First-principles data

r²SCAN+rVV10 predicts that Li<sub>4</sub>SrCaSi<sub>2</sub> (space group #166) has a density of 2.36 g/cm³, an energy of cohesion of 2.88 eV per atom and a DOS at E<sub>F</sub> of 0.011 per eV per atom.
LAK predicts that NaZnP (space group P-62m) has a density of 3.72 g/cm³ and a decomposition energy ΔE<sub>d</sub> (compound minus competing phases) of 138 meV per atom.
r²SCAN+rVV10 gives Co2SiSe4 (space group I-4) a density of 4.98 g/cm³, a decomposition energy ΔE<sub>d</sub> (compound minus competing phases) of 52 meV per atom and an energy of cohesion of 4.02 eV per atom.
r²SCAN predicts that RhV<sub>2</sub>O<sub>6</sub> (space group #136) has a density of 5.58 g/cm³, a decomposition energy ΔE<sub>d</sub> (compound minus competing phases) of 20 meV per atom, an energy of cohesion of 5.63 eV per atom and a DOS at E<sub>F</sub> of 0.28 per eV per atom.